Simulation summary

crystal, symmetry, case, method, remark, result
(110)-oriented CuRh4 surface, "I4/m, #87", 8.4 Å thick, MACE-MPA-0 (machine-learned potential), -, surface energy 2.6 J/m²
(010)-oriented InMgBr3 surface, "Pnma, #62", 7.8 Å thick, r2SCAN+rVV10, -, ionization potential 6.5 eV
Hg3ZnS2Se2, Cmm2, "neutral S vacancy, 32-atom cell, from the pure elements", r2SCAN+SOC, doubtful: it includes the strain energy of another functional's geometry, formation energy 1.8 eV
V2SrO6, "C2/m, #12", "K-on-Sr substitution, site fraction 1/6", r2SCAN, -, lattice constant a 9.311 Å; lattice constant b 3.636 Å; lattice constant c 7.415 Å; mean distance from the doped site to its 6 nearest neighbours 2.596 Å; change in volume per atom 0.903 %
Sn8Si7C, P1, -, LDA, -, density of states within about 0.4 eV of the Fermi level 0.166 states/eV per atom
Al2NbZr3C2, "P3m1, #156", "neutral Zr-on-Nb antisite defect, 32 atoms/cell", r2SCAN+SOC, -, density of states within about 0.4 eV of the Fermi level 0.356 states/eV per atom
Ti2Br4ICl, Pm, -, PET-OMat-S (machine-learned potential), doubtful: it includes the strain energy of another functional's geometry, energy of mixing from TiBr2I and TiBr2Cl in the Ama2 structure 3.253 meV/atom
PtRb2C6N6, "P-31m, #162", -, PBEsol, -, volume 23 Å³ per atom
La2Mg3Ba, "P4/mmm, #123", -, r2SCAN, -, lattice constant a 4.072 Å; lattice constant c 12.54 Å
Cu2CdGeSe2Te2, C2, "Ga substituting for Ge, 1 in 4", HSE06, -, theoretical widest gap near the Fermi level 0.730 eV; theoretical gap between filled and empty levels 0.000 eV
Co5Cu2Al7, P4/mmm, -, r2SCAN, -, formation energy -0.5 eV per atom
(010)-oriented CaRbBrI2 surface, "P2_1/m, #11", 9.2 Å thick, LDA, -, ionization potential 6.0 eV
ordered Cd0.5Zn0.5SiP2, "I-4, #82", "Au-on-Cd substitution, site fraction 1/5", r2SCAN, -, substitution energy 1.0 eV
Sr4SeSI4, C2/m, -, Hartree-Fock, -, theoretical band gap 9.7 eV
AgCu6, Immm, "(100) surface, 6.6 Å film", HSE06, -, work function 4.2 eV
(001)-oriented AuZr8 surface, "I4/mmm, #139", 4.2 Å thick, r2SCAN, -, theoretical band gap 0.0 eV